At the PBE level, Be2(SO4)F2 (#5) shows a calculated E_g of 6.86 eV. According to r2SCANh, Ba4HfTi3O12 (#166) has a calculated E_g of 3.47 eV.